Computed values

We ran DFT (r2SCAN) on Ni grain-boundary diffusion in fcc Cu along the Σ5 (310)[001] symmetric tilt boundary (remark: this method missed its lab check) and found that its E_segr vs the solute in its ground-state site in bulk Cu (<0 = bound) is 0.00 eV.